DFT results

V5CoIr4 (P4/mmm, #123) by r2SCAN -> average interband ε₂ between 800 and 2500 nm 39